DFT results

reaction Ni(dmap)2* → Ni(dmap)* + dmap* on Al/Ni-terminated NiAl(110) precovered with 11.0 H per nm², 1.64 nm² cell, dmap: 1-dimethylamino-2-propoxide | optB88-vdW//rev-vdW-DF2 (remark: the same calculation in rev-vdW-DF2 missed its lab check on clean surfaces' barriers; the barrier may be far too high, as the path may not begin at the reactant's lowest pose; the saddle has no imaginary mode on a rigid slab; the surface itself rearranges; a lower path may have been missed; DFT didn't follow the whole path) | activation barrier from the adsorbed reactant 0.68 eV
HCOOH* dissociation into HCO* and OH* on Rh(211) with 9.4 preadsorbed CO per nm², slab area 1.07 × 10⁻¹⁴ cm² per cell | RPBE//rev-vdW-DF2 (remark: the reactant is unbound in this method, so this means little) | activation barrier from the adsorbed reactant 2.51 eV
CH3CH2CH3(ads) → CH3CHCH3(ads) + H(ads) on Ti5Si3(0001) with mixed Si/Ti termination | rev-vdW-DF2 (remark: this method missed its lab check; the program warned about an electronic state) | activation barrier from the adsorbed reactant 0.33 eV | energy of the transition state relative to the gas-phase reactant -0.15 eV
reaction Ir(hfac)(CO)2* → Ir(CO)2* + hfac* on Ir(211) precovered with 2.2 B per nm², 1.82 nm² cell, hfac: hexafluoroacetylacetonate | optB88-vdW//rev-vdW-DF2 (remark: the same calculation in rev-vdW-DF2 missed its lab check on clean surfaces' barriers; DFT didn't follow the whole path) | activation barrier from the adsorbed reactant 0.92 eV | energy of the transition state relative to the gas-phase reactant -2.49 eV
SiH2I2* → SiHI2* + H* on δ-Ni2Si(100) (b < a < c), Ni-terminated, 13.4 Si nm⁻² precoverage, slab area 1.05 × 10⁻¹⁴ cm² per cell | RPBE//rev-vdW-DF2 (remark: the surface itself rearranges; the reactant is unbound in this method, so this means little) | activation barrier from the adsorbed reactant 0.46 eV
decomposition of adsorbed MoO2Br2 to adsorbed MoOBr2 and adsorbed O on silicon-terminated tetragonal MoSi2(112) with 12.1 preadsorbed oxygen atoms per square nanometer, slab area 1.24 × 10⁻¹⁴ cm² per cell | RPBE//rev-vdW-DF2 (remark: the surface itself rearranges; the layer rearranges into a higher form than its reference, and a lower one may exist; it may split as it lands; the layer has a lower arrangement that the search missed; may include a further rebuilding of the surface; only an estimate, as no saddle converged) | activation barrier from the adsorbed reactant 1.61 eV
CH3CC* → CH2CC* + H* step on a η2-CuAl(001) slab with Al/Cu termination, Miller indices referred to axes b < c < a | optB88-vdW//rev-vdW-DF2 (remark: the same calculation in rev-vdW-DF2 missed its lab check) | activation barrier from the adsorbed reactant 1.41 eV
reaction Ti(CH3)2Cp2* → Ti(cyclo[CCHCHCHCH])(CH3)2(Cp)* + H* on Si-terminated C54-TiSi2(111) precovered with 8.8 Cl per nm², slab area 1.82 × 10⁻¹⁴ cm² per cell | r2SCAN+rVV10//rev-vdW-DF2 (remark: the same calculation in rev-vdW-DF2 missed its lab check on clean surfaces' barriers; the surface itself rearranges; the layer rearranges into a lower form than its reference; the barrier may be far too high, as the path may not begin at the reactant's lowest pose; counts from the reactant's rearranged layer; the top may be too high, as its layer is in a higher form than the reactant's; may include a further rebuilding of the surface) | activation barrier from the adsorbed reactant 3.07 eV